{"formula": "single Mn adatom at a close-packed step of Rh(100)", "xc": "DFT-PBEsol", "distance to the nearest Rh atom (at the step's foot) [Å]": 2.49, "Bader charge (at the step's foot) [e]": 0.67, "magnitude of its Hirshfeld spin moment (at the step's foot) [μB]": 3.94}